Calculated properties

amorphous indium gallium zinc oxide with an atomic ratio of In:Ga:Zn = 2:1:1, O atom (bonded to 2 In, 1 Ga and 1 Zn; 3.81 Å from the defect) at interstitial H (charge -1; as H on metal; nearest metals In at 1.8 Å, Ga at 2.6 Å, Zn at 2.7 Å, Zn at 2.7 Å and In at 2.7 Å) | HSE06 on r²SCAN geometries (remark: such values missed their lab check; a learned potential made the glass; usually not the lowest form at this charge; includes a lasting rearrangement of the glass) | quadrupole coupling C_Q of ¹⁷O: 3.19 MHz
polar orthorhombic (Pca21) Hf0.5Zr0.5O2 with Ga on 6.25% of the cation sites and compensating vacancies on 1.56% of the O sites, (001) film at -1% biaxial strain, one quasi-random Hf15Zr15Ga2O63 cell, uniform polarization reversal through the tetragonal structure | r²SCAN+rVV10 | mean travel of the anions relative to the cations: 0.506 Å | effective charge of an anion over its travel: -2.00 e